Within r²SCAN+SOC, the (11-20) face of Mo4GaGeC2 in P-6m2 (6.2 Å film) is found to have a density of states within about 0.2 eV of the Fermi energy of 0.690 states/eV per atom.

Within WC, the (010) face of Ca2Fe2Ge2N in C2/m (9.8 Å film) (remark: doubtful: it includes the strain energy of another functional's geometry) is found to have a surface energy σ of 1.76 J/m2.

Pb substituting for Al (site 1 of 3) in Sr2Ag3ZnAl4 in P-4m2 (12.5% Pb) was studied in DFT (PBEsol), where its lattice parameter along the a axis equals 4.437 Å, its unit-cell parameter c equals 11.05 Å, its doped-site bond distance d_avg, averaged over the 4 nearest neighbours equals 2.838 Å and its ΔV_atom/V_atom equals 2.905 %.

A neutral missing Se atom (site 1 of 3) in ordered Hf0.8Zr0.2Se2 in C2/m (45-atom cell, from the pure elements) was studied in r²SCAN+D3(BJ)-ATM (remark: doubtful: it includes the strain energy of another functional's geometry), where its E_form equals 3.55 eV.

MgCdZnS3 in C2 was studied in M05-2X, where its computed widest band gap in the vicinity of the Fermi level equals 5.206 eV and its computed energy of the lowest unoccupied state relative to the highest occupied state equals 5.206 eV.

Within DFT (r2SCAN), a neutral missing Co atom (next to 6 Co and 6 Ni) in Co5Ni4 in I4/mmm (27-atom cell, Co-rich) is found to have an E_form of 1.82 eV.

Within hybrid DFT (HSE06), the (11-20) surface of CdInSbSe in R3m (13.4 Å film) is found to have an E_vac − E_CBM of 3.98 eV.

Sc6PtSe2 in P-62m was studied in optB88-vdW, where its density of states within about 0.4 eV of the Fermi energy equals 1.109 states/eV per atom.

Within DFT (PBEsol), Co5Ga6 in Immm is found to have a density of states within about 0.4 eV of the Fermi energy of 0.534 states/eV per atom, a modulus of rigidity (Hill average) of 86.54 GPa, a Young's modulus (Voigt–Reuss–Hill average) of 223.4 GPa, a Poisson's ratio (Voigt–Reuss–Hill average) of 0.291, an aggregate compressional wave velocity VP of 5.763 km s⁻¹ and a transverse elastic wave velocity in the polycrystal of 3.130 km s⁻¹.

Within WC, Li3TaNb2Co3Al3 in Imm2 (remark: doubtful: it includes the strain energy of another functional's geometry) is found to have an enthalpy of mixing ΔH_mix from the F-43m end members LiTaCoAl and LiNbCoAl of -0.311 meV/atom.

LaCoPdSb2 in P4/nmm was studied in hybrid DFT (HSE06), where its density of states within about 0.2 eV of the Fermi energy equals 0.310 states/eV per atom.

lanthanum tantalate in I41/a was studied in DFT (r2SCAN), where its formation energy equals -3.55 eV atom⁻¹.

Within DFT (r2SCAN), Ba6Zn6Ge3Sn2Si in P-62m is found to have a formation energy of -0.58 eV atom⁻¹.

Within DFT (PBEsol), Sn substituting for As in UAs in Pm-3m (1 in 16) is found to have a density of states within about 0.4 eV of the Fermi energy of 2.255 states/eV per atom, a spin polarization ratio near the Fermi energy of 74.09 %, a net μ_spin per cell of 42.21 Bohr magnetons and a maximum site-projected spin moment of 2.207 Bohr magnetons.

The (11-20) surface of In3Al2N2P3 in R3m (3.8 Å film) was studied in PET-OMat-S (machine-learned potential), where its surface energy σ equals 0.57 J/m2.

Within TM, Ag2Al in P21/m is found to have a computed band gap of 0.00 eV.

Within PET-MAD-S 1.6 (machine-learned potential), Ag2CdGeS4 in I-42m is found to have an atomic volume of 23.0 Å³ per atom.

Within r²SCAN+rVV10, a Li dopant on a Zn site (next to 3 Pd) in Ba4PdCuZn2 in P-6m2 (1 in 8) is found to have a substitution energy of 0.49 eV.

An I dopant on a S site (site 4 of 7) in TaW3S7Te in P3m1 (1 in 28) was studied in r²SCAN+D3(BJ), where its density of states within about 0.4 eV of the Fermi energy equals 0.275 states/eV per atom.

A (10-10) film of Sc3RuPt2 (about 12 Å thick ({211} on the underlying cubic axes), with Ir for the outermost Pt) was studied in MS1 (remark: doubtful), where its density of states within about 0.2 eV of the Fermi energy equals 0.585 states/eV per atom.

Within vdW-DF-C09, ZrSnSe4 in P-1 is found to have a density of states within about 0.4 eV of the Fermi energy of 0.362 states/eV per atom.

Within hybrid DFT (HSE06), a Na dopant on an In site in A15 Nb3In (1 in 8) is found to have a substitution energy of 3.69 eV.

Within GAM, Tl2MnBr2Cl4 in I4/mmm (remark: doubtful: the gap is so narrow that the bands may be crossed or inverted) is found to have a computed band gap of 0.12 eV.

Ti2Ni3Si4 in P-3m1 was studied in hybrid DFT (HSE06), where its density of states within about 0.4 eV of the Fermi energy equals 0.302 states/eV per atom.

Within hybrid DFT (HSE06), neutral antisite Fe on the Pt sublattice (next to 4 Fe, 4 Ni and 4 Pt) in Fe2Pt3Ni3 in I4122 (32-atom cell) is found to have a density of states within about 0.4 eV of the Fermi energy of 0.250 states/eV per atom, a spin polarization ratio near the Fermi energy of -31.82 %, a net μ_spin per cell of 46.38 Bohr magnetons and a maximum site-projected spin moment of 3.639 Bohr magnetons.

Within PBEsol+D3(BJ), the (100) surface of SrAu2Zn2 in I4/mmm (4.2 Å film) (remark: doubtful: it includes the strain energy of another functional's geometry) is found to have a surface energy σ of 1.42 J/m2.

Neutral antisite Ga on the La sublattice in ordered LaGa0.5Al3.5 in P-4m2 (30-atom cell) was studied in DFT (r2SCAN), where its density of states within about 0.4 eV of the Fermi energy equals 0.411 states/eV per atom.

ordered Ta0.75Nb0.25C in Pm-3m was studied in DFT (r2SCAN), where its computed band gap equals 0.00 eV.

Within DFT (r2SCAN), RhPtAl2 in P4/mmm is found to have a density of states within about 0.4 eV of the Fermi energy of 0.284 states/eV per atom, a modulus of rigidity (Hill average) of 97.70 GPa, a Young's modulus (Voigt–Reuss–Hill average) of 254.2 GPa, a Poisson's ratio (Voigt–Reuss–Hill average) of 0.301, an aggregate compressional wave velocity VP of 5.692 km s⁻¹ and a transverse elastic wave velocity in the polycrystal of 3.037 km s⁻¹.

Within HISS, neutral antisite Cu on the Sn sublattice in a sheet of Cu2SnBr6 (36-atom cell) is found to have a net μ_spin per cell of 3 Bohr magnetons and a maximum site-projected spin moment of 0.574 Bohr magnetons.

A Cu dopant on a Mn site in Sc2TiMnSi2 in P-4m2 (1 in 4) was studied in DFT (PBEsol), where its substitution energy equals 0.20 eV.

Within DFT (r2SCAN), an Al dopant on a Ga site (site 2 of 5) in Ba2CuGa7 in Cmm2 (1 in 21) is found to have a lattice parameter along the a axis of 6.346 Å, a b of 6.355 Å, a unit-cell parameter c of 10.85 Å, a doped-site bond distance d_avg, averaged over the 5 nearest neighbours of 2.684 Å and a ΔV_atom/V_atom of 0.258 %.